Calculated properties

Crystal & Case & Functional & Remark & Result \\
\hline
O vacancy with 2 added H near the a-SiO$_{2}$/a-InGaZnO$_{4}$ interface (model 2) & depth in a-InGaZnO$_{4}$ = 1.3 Å, relative to interface 2 & TASK & one site in one model; the glass itself may hold the carrier; the same calculation in HSE06 missed its lab check & transition level above valence band of amorphous InGaZnO4 (+2/0) 2.43 eV \\
defect complex of an oxygen vacancy and an added sulfur atom near the a-Al$_{2}$O$_{3}$/a-InGaZnO$_{4}$ heterointerface & depth in a-Al$_{2}$O$_{3}$ = 1.2 Å, relative to interface 1 & TASK & one site in one model; a metastable level in HSE06; the glass itself may hold the carrier; the same calculation in HSE06 missed its lab check & transition level above valence band of amorphous InGaZnO4 (+2/+1) 0.29 eV \\